- YAuSi [P63/mmc], r2SCAN structure: LAK areal ballistic conductance for transport normal to the (0001) plane 0.327 ×10¹⁵ S/m², areal ballistic conductance for transport normal to the (10-10) plane 0.332 ×10¹⁵ S/m², areal ballistic conductance for transport normal to the (11-20) plane 0.328 ×10¹⁵ S/m², areal ballistic conductance for transport normal to the (10-11) plane 0.334 ×10¹⁵ S/m²
- BaIr2In9 [P6/mmm, no. 191], after r2SCAN structural relaxation: HSE06 areal ballistic conductance for transport normal to the (0001) plane 0.209 ×10¹⁵ S/m², areal ballistic conductance for transport normal to the (10-10) plane 0.154 ×10¹⁵ S/m², areal ballistic conductance for transport normal to the (11-20) plane 0.154 ×10¹⁵ S/m², areal ballistic conductance for transport normal to the (10-11) plane 0.197 ×10¹⁵ S/m²
- ZrPdSi [Pnma, no. 62], structure optimized with r2SCAN, axes chosen so that c > a > b: PBEsol areal ballistic conductance for transport normal to the (001) plane 0.0494 ×10¹⁵ S/m², areal ballistic conductance for transport normal to the (100) plane 0.0507 ×10¹⁵ S/m², areal ballistic conductance for transport normal to the (010) plane 0.0623 ×10¹⁵ S/m², areal ballistic conductance for transport normal to the (110) plane 0.0615 ×10¹⁵ S/m², areal ballistic conductance for transport normal to the (101) plane 0.0500 ×10¹⁵ S/m², areal ballistic conductance for transport normal to the (011) plane 0.0607 ×10¹⁵ S/m²
- LiAg2Ge [Fm-3m, no. 225]: r2SCAN + SOC (remark: not checked against measurements) areal ballistic conductance for transport normal to the (001) plane 0.636 ×10¹⁵ S/m², areal ballistic conductance for transport normal to the (110) plane 0.631 ×10¹⁵ S/m², areal ballistic conductance for transport normal to the (111) plane 0.639 ×10¹⁵ S/m², orientation-averaged ballistic conductance per unit area 0.635 ×10¹⁵ S/m²
- Y3Ni6Ga2 [Im-3m, no. 229], after r2SCAN structural relaxation: LAK areal ballistic conductance for transport normal to the (001) plane 0.278 ×10¹⁵ S/m², areal ballistic conductance for transport normal to the (110) plane 0.284 ×10¹⁵ S/m², areal ballistic conductance for transport normal to the (111) plane 0.287 ×10¹⁵ S/m²
- LuPtIn [P-62m], r2SCAN structure: LAK areal ballistic conductance for transport normal to the (0001) plane 0.641 ×10¹⁵ S/m², areal ballistic conductance for transport normal to the (10-10) plane 0.371 ×10¹⁵ S/m², areal ballistic conductance for transport normal to the (11-20) plane 0.379 ×10¹⁵ S/m², areal ballistic conductance for transport normal to the (10-11) plane 0.627 ×10¹⁵ S/m²
- LuCu2Si2 [I4/mmm], r2SCAN structure: PBEsol areal ballistic conductance for transport normal to the (001) plane 0.430 ×10¹⁵ S/m², areal ballistic conductance for transport normal to the (100) plane 0.440 ×10¹⁵ S/m², areal ballistic conductance for transport normal to the (110) plane 0.423 ×10¹⁵ S/m², areal ballistic conductance for transport normal to the (101) plane 0.443 ×10¹⁵ S/m², areal ballistic conductance for transport normal to the (111) plane 0.424 ×10¹⁵ S/m²
- MoP [P-6m2], r2SCAN structure: r2SCAN areal ballistic conductance for transport normal to the (0001) plane 0.739 ×10¹⁵ S/m², areal ballistic conductance for transport normal to the (10-10) plane 0.594 ×10¹⁵ S/m², areal ballistic conductance for transport normal to the (11-20) plane 0.601 ×10¹⁵ S/m², areal ballistic conductance for transport normal to the (10-11) plane 0.684 ×10¹⁵ S/m²